Computed values

Formula  Symmetry  System  Functional  Result
monoclinic Y₄GeBiTe₂  P2/m, No. 10  -  HSE06  density of states within about 0.4 eV of the Fermi energy 0.255 states/eV per atom; modulus of rigidity (Hill average) 39.54 GPa; Hill Young's modulus EH 97.99 GPa; ν_VRH 0.239; isotropic aggregate VP 4.243 km/s; transverse acoustic velocity vT in polycrystalline form 2.484 km/s
hexagonal Cu₃Al  P6₃/mmc, No. 194  (10-10) surface, 8.9 Å film  WC  density of states within about 0.2 eV of the Fermi energy 0.305 states/eV per atom